First-principles data

Q: What does HISS give for V_O with NH added near the interface of m-HfO2(001) on a-SiO2 (0.7 Å from interface 1 in m-HfO2) (remark: one site in one model; the passivant doesn't stay bonded at the defect; includes a wider rearrangement of the stack; the same calculation in HSE06 missed its lab check)?
A: The +6/+5 transition energy with respect to the valence-band top of monoclinic HfO2 is 0.29 eV.